Simulation summary

compound; space group; theory; RPA equilibrium volume [Å3/atom]
Sr2CdO2I2; P21/c; the RPA on the volume (on r²SCAN's orbitals); 25.13
MgSnP2; I-42d; the RPA on the volume (on r²SCAN's orbitals); 24.54
NaZnSiO3(OH); P212121; the RPA on the volume (on PBEsol's orbitals); 11.67
Fr2SbH; Cmcm; the RPA on the volume (on r²SCAN's orbitals); 39.55